Calculated properties

With WC, we obtain for SrIr2Si2 in I4/mmm an average DOS within approximately ±0.2 eV of the Fermi level of 0.276 states/eV per atom.
With HSE06, we obtain for CsHg2P in I41/amd an average DOS within approximately ±0.2 eV of the Fermi level of 0.426 states/eV per atom.
With LAK, we obtain for TiTaO4 in I-4m2 an average DOS within approximately ±0.2 eV of the Fermi level of 0.301 states/eV per atom, a spin polarization near the Fermi level of 78.47 % and a largest atomic spin magnetic moment of 0.708 μB.
Calculations on Co2ZrSi2 in I4/mmm (-3% axial strain along [100] at fixed cross-section) with LDA yield an average DOS within approximately ±0.2 eV of the Fermi level of 0.485 states/eV per atom.
Calculations on Zr2Al3Ni in R-3m with rVV10 yield an average DOS within approximately ±0.2 eV of the Fermi level of 1.007 states/eV per atom.
With PBEsol, we obtain for Ti2Ag3 in Cmcm an average DOS within approximately ±0.2 eV of the Fermi level of 0.675 states/eV per atom, a spin polarization near the Fermi level of 16.12 %, a largest atomic spin magnetic moment of 0.732 μB and an energy relative to the I4/mmm phase of -41.39 meV atom⁻¹.
With LDA, we obtain for MoPt2 in Immm an average DOS within approximately ±0.2 eV of the Fermi level of 0.613 states/eV per atom and a Fermi velocity averaged over the Fermi surface of 5.344 10⁵ m/s.
With PBEsol, we obtain for Mn5Os in Amm2 an average DOS within approximately ±0.2 eV of the Fermi level of 1.200 states/eV per atom.
Calculations on CrRu3 in Pm-3m (+2.4% uniaxial strain along [001]) with vdW-DF-cx yield an average DOS within approximately ±0.2 eV of the Fermi level of 1.081 states/eV per atom, a Fermi velocity averaged over the Fermi surface of 4.315 10⁵ m/s, a strain energy of 6.725 meV atom⁻¹ and a uniaxial stress σ (positive in tension) of 6.386 GPa.
Calculations on MnInAl2 in I4/mmm with r²SCAN-L yield an average DOS within approximately ±0.2 eV of the Fermi level of 0.368 states/eV per atom, a Fermi velocity averaged over the Fermi surface of 3.725 10⁵ m/s, a spin polarization near the Fermi level of 53.54 % and a largest atomic spin magnetic moment of 2.346 μB.
Calculations on Sr2MgGa2As4 in C2/m (shear strain of +4.5% between the [100] and [010] directions) with r²SCAN yield an average DOS within approximately ±0.2 eV of the Fermi level of 0.076 states/eV per atom, a strain energy of 3.496 meV atom⁻¹ and a shearing stress (τ) of 1.045 GPa.
With HISS, we obtain for Sr2WTiO6 in C2/m (-0.8% uniaxial strain along [100]) an average DOS within approximately ±0.2 eV of the Fermi level of 0.239 states/eV per atom, a strain energy of 0.507 meV atom⁻¹ and a uniaxial stress σ (positive in tension) of -1.839 GPa.
Calculations on Ti5In4Ga in P4/mmm (-3% [110] uniaxial strain) with PBEsol yield an average DOS within approximately ±0.2 eV of the Fermi level of 0.805 states/eV per atom, a strain energy of 5.348 meV atom⁻¹ and a uniaxial stress σ (positive in tension) of -3.023 GPa.
With r²SCAN, we obtain for Fe4Pd3Ni in I4/mmm an average DOS within approximately ±0.2 eV of the Fermi level of 0.574 states/eV per atom, a spin polarization near the Fermi level of -55.46 % and a largest atomic spin magnetic moment of 3.088 μB.
Calculations on Ga5N4Sb in R3m with r²SCAN yield an average DOS within approximately ±0.2 eV of the Fermi level of 0.103 states/eV per atom.
With LDA, we obtain for Li7Ni2 in P-31m (on the lattice of Li7Au2) an average DOS within approximately ±0.2 eV of the Fermi level of 0.632 states/eV per atom.
With PBEsol, we obtain for Ca2Zn4AlSn3 in C222 (remark: doubtful) an average DOS within approximately ±0.2 eV of the Fermi level of 0.239 states/eV per atom.
Calculations on simple cubic elemental silicon (ε_biax = +2.25% in the (001) plane) with PBEsol yield an average DOS within approximately ±0.2 eV of the Fermi level of 0.436 states/eV per atom and a Fermi velocity averaged over the Fermi surface of 13.02 10⁵ m/s.
Calculations on MoMnIr2 in P4/mmm with r²SCAN (remark: doubtful) yield an average DOS within approximately ±0.2 eV of the Fermi level of 0.680 states/eV per atom, a Fermi velocity averaged over the Fermi surface of 4.539 10⁵ m/s, a spin polarization near the Fermi level of -9.69 % and a largest atomic spin magnetic moment of 2.989 μB.
With r²SCAN, we obtain for CoPt3GeSi3 in Pm (ε_biax = -2.4% in the (010) plane) an average DOS within approximately ±0.2 eV of the Fermi level of 0.249 states/eV per atom, a strain energy of 14.51 meV atom⁻¹ and a mean in-plane normal stress in the tension-positive convention of -6.732 GPa.
Calculations on CuCoSe2 in P-4m2 with optB88-vdW (remark: not the ground state) yield an average DOS within approximately ±0.2 eV of the Fermi level of 1.089 states/eV per atom, a Fermi velocity averaged over the Fermi surface of 2.401 10⁵ m/s, a spin polarization near the Fermi level of -32.50 % and a largest atomic spin magnetic moment of 1.648 μB.
Calculations on Ti6NiAl in Pm-3 (-1% biaxial strain in the (001) plane) with r²SCAN+rVV10 yield an average DOS within approximately ±0.2 eV of the Fermi level of 1.245 states/eV per atom, a strain energy of 2.206 meV atom⁻¹ and a mean in-plane normal stress in the tension-positive convention of -2.288 GPa.
Calculations on FeB-type manganese monoboride in Pnma (-0.75% [010] uniaxial strain) with optPBE-vdW yield an average DOS within approximately ±0.2 eV of the Fermi level of 0.617 states/eV per atom, a spin polarization near the Fermi level of 31.89 % and a largest atomic spin magnetic moment of 1.819 μB.
Calculations on V5RuGe2 in P-4m2 with PBEsol yield an average DOS within approximately ±0.2 eV of the Fermi level of 0.546 states/eV per atom, a G_VRH of 123.1 GPa, a Young's modulus E in the Hill approximation of 311.4 GPa, an elastic tensor component C11 of 394.9 GPa, an elastic tensor component C12 of 135.0 GPa and an elastic tensor component C13 of 122.0 GPa.